| crystal | symmetry | system | theory | remark | result |
|---|---|---|---|---|---|
| diamond cubic silicon | - | B at a substitutional site next to Se at a substitutional site, charge 0, spin 1/2, about Cs symmetry, nucleus: B with 3 Si at 2.07 Å and 1 Se at 2.38 Å, part of the defect, 4.1 Å from the atom with the most spin | HSE06 | probably depends on the cell's size | quadrupole coupling eQVzz/h of ¹¹B 2.84 MHz; field-gradient asymmetry η 0.00; net spin on the atom (in its Voronoi cell) 0.087 electrons; net s spin on the atom (in its PAW sphere) 0.003 electrons; net p spin on the atom (in its PAW sphere) 0.037 electrons |
| zinc-blende gallium antimonide | F-43m, No. 216 | N incorporated on the Sb sublattice, defect charge q = 0, n<sub>def</sub> = 1 × 10^20 cm^-3, T = 300 K, RTA solution | PBEsol (partly with r²SCAN force constants) + T-matrix and Boltzmann transport | the same calculation in r2SCAN missed its lab check; the host's gap nearly or wholly closes in this functional; sensitive to a small gap between the defect's levels | phonon frequency (below which 50% of the heat is carried) 0.96 THz; phonon mean free path (below which 50% of the heat is carried) 470 nm |
| GaF3(01-12) at its fivefold site | - | ligand transfer F* + Al(C2H5)3 → C2H5* + AlF(C2H5)2, which hands C2H5 to a top Ga atom (originally bonded to 5 F), 2.01 nm² cell | ωB97M-V//r²SCAN+rVV10 | r2SCAN+rVV10 missed its lab check on barriers; a lower path may exist; a more strongly bound state lies off this path | overall barrier (largest rise from any state to a later one, desorption included) 2.14 eV |
| Ru on a Si site at the Σ5 (310)[001] symmetric tilt grain boundary of CaF2-type NiSi<sub>2</sub> | - | one solute per 0.92 nm² of boundary area | PBEsol | not checked against measurements | segregation energy from a substitutional site in bulk NiSi2 (negative if bound) (most stable site) -0.29 eV |
| α-cristobalite SiO2(101) with 4.9 single silanols per nm² | - | band of the Si-O stretch of OH bonded to Hf and Si (one mode per cell) at the reacting site before the step O-HfCl3* + NH3 → O-HfCl2(NH2)* + HCl (earlier: HfCl4 binds at O-H and loses Cl as HCl), 1.6 nm² cell | rev-vdW-DF2 | not checked against measurements; less sure, as it couples to atoms that were held | infrared intensity (per cell, field normal to the surface) 40 km/mol |
| amorphous Ta2O5 with 4.7 OH per nm² | - | C atom (in C2H3O2; bonded to 2 O and C) of reacted acetic acid (split into C2H3O2 (on Ta) and H (on O)), coverage 0.79 per nm² | HSE06 ΔSCF on r²SCAN+rVV10 geometries | its lab check passed, but had no case like this; one small patch, and a learned potential made the glass; the surface is metastable, as it has a lower form; other products may be lower | core-level C 1s binding energy (from the vacuum level of the adsorbate-free surface, calibrated to one measured line) 293.52 eV |
| InGaZnO4 | P2/m | Rh on Ga's site, Ga and Zn ordered in rows, charge 0, spin 1, about Cs symmetry, nucleus: Rh with 5 O at 2.01 to 2.05 Å, part of the defect and with the most spin | HSE06 | transition-metal guests' couplings missed their lab check; the orbital term is left out, and may be large | isotropic ¹⁰³Rh hyperfine coupling a 55.8 MHz; axial ¹⁰³Rh hyperfine coupling b (A∥ = a + 2b) 24.2 MHz |
| pristine Pd(111) | - | O atom (in CO; bonded to C) of the adsorbed product of the step CoCp(CO)2 → Co(C5H5)(CO)* + CO*, adsorption density 0.95 nm⁻² | PBEsol ΔSCF on r²SCAN+rVV10 geometries | not checked against measurements; may be in another magnetic state; the product may have lower forms | core-level O 1s binding-energy shift (relative to O bonded to C in gaseous CoCp(CO)2, after adding the adsorbate-free surface's work function) -2.85 eV |
| amorphous indium-gallium oxide (1:2 In:Ga) | - | random atom, without defects | HSE06 ΔSCF on r²SCAN geometries | not checked against measurements; a learned potential made the glass | core-level O 1s binding-energy shift (relative to its element's mean in the defect-free film, mean over the 8 sites where it's bonded to 2 In and 2 Ga) 0.03 eV; core-level O 1s binding-energy shift (relative to its element's mean in the defect-free film, mean over the 4 sites where it's bonded to 3 In and 1 Ga) -0.15 eV; core-level O 1s binding-energy shift (relative to its element's mean in the defect-free film, mean over the 21 sites where it's bonded to 1 In and 2 Ga) -0.06 eV |
| amorphous 5:1:6 indium-gallium-zinc oxide | - | pristine structure from quench run 5 | LAK ΔSCF on r²SCAN geometries | such values missed their lab check; a learned potential made the glass | change in the mean binding-energy difference O 1s less In 3d (relative to crystalline In2O3) -0.01 eV; change in the mean binding-energy difference O 1s less Ga 2p (relative to crystalline β-Ga2O3) -0.55 eV; change in the mean binding-energy difference O 1s less Zn 2p (relative to crystalline ZnO) -0.58 eV |
| bare C54-TiSi2(001) | - | F atom (bonded to Ti, and to Ti of the surface; one of 2 alike) of intact adsorbed TiF4, coverage 0.64 per nm² | r²SCAN on r²SCAN+rVV10 geometries | the thin slab distorts; the surface is metastable, as it has a lower form | Bader charge of F (ground state) -0.74 e; Bader charge of F (with the core hole, counting its charge) -0.04 e; adsorbate's gain of Bader electrons with the core hole (which overstates the charge transfer) 0.53 |
| chlorine incorporated in place of oxygen in an amorphous oxide of In, Ga and Zn in the atomic ratio 1:1:2 | - | - | HSE06 | a learned potential made the glass; not checked against measurements; the sites that gave a value needn't be typical | standard deviation over sites of the reaction energy of filling the O vacancy (from ½Cl2, charge 0 when empty and +1 when filled, Fermi level at the conduction band minimum) 0.33 eV |
| gaseous Mo(N(CH3)2)3(CH3) | - | - | ωB97M-V//ωB97X-D3(BJ) | a ground state's spin is unsure | ground-state spin multiplicity 1 |
| HfZrO4 | Pc | Sc on Hf's site next to Ta on Hf's site, an ordered alloy, in its lowest form at each charge | DD-r²SCAN | the supercell may bias an open shell's anisotropy; not checked against measurements | slope of the formation energy with tensile biaxial strain in the (001) plane (charge +1, Fermi level at the valence band top) 72 meV/%; slope of the formation energy with tensile strain under uniaxial stress along [100] (charge +1, Fermi level at the valence band top) 8 meV/% |
| amorphous gallium-zinc oxide (1:1 Ga:Zn) | - | O atom (neighbours Ga at 1.94 Å (which has 4 O), Zn at 2.01 Å (4 O), Zn at 2.04 Å (4 O), Ga at 2.14 Å (4 O); 2.61 Å from the defect) at an O vacancy (charge 0; the missing O was bonded to 3 Ga; nearest metals Ga at 1.6 Å, Ga at 1.7 Å, Ga at 2.4 Å, Zn at 3.0 Å and Zn at 3.4 Å), spectral broadening 1 eV, measured ZnO peak used as the energy calibration standard | LAK with a full core hole on r²SCAN geometries | such values missed their lab check; a learned potential made the glass | onset of the O K-edge absorption (where the cross-section reaches 0.25 Mb) 532.24 eV; centroid of the O K-edge absorption (over 528 to 548 eV) 538.65 eV; peak energy of the O K-edge absorption (1st of 3 peaks) 533.8 eV; peak energy of the O K-edge absorption (2nd of 3 peaks) 538.3 eV; peak energy of the O K-edge absorption (3rd of 3 peaks) 543.2 eV |
| [Au(NH<sub>2</sub>OH)(OH)](aq) | - | linear, singlet, ligand bound by 1 amine N, protonated at O on N; ligand, in any protonation state: hydroxylamine | B3LYP-D4/C-PCM with no outer waters | - | O-H bond length of the most positive H 0.973 Å; zero-point energy 146.6 kJ/mol; coordination number of Au 2 |